Hg2AgAu (Fm-3m); GGA-PBEsol; ΔHf 0.0 eV atom⁻¹
alpha-Ti3C2Si; LAK (remark: doubtful: it includes the strain energy of another functional's geometry); ΔHf -0.9 eV atom⁻¹
MoW2NbSe8 (P3m1); r²SCAN (remark: doubtful: it includes the strain energy of another functional's geometry); ΔHf -0.7 eV atom⁻¹
B2 PdTi (Pm-3m); PET-OMat-S (machine-learned potential); ΔHf -0.5 eV atom⁻¹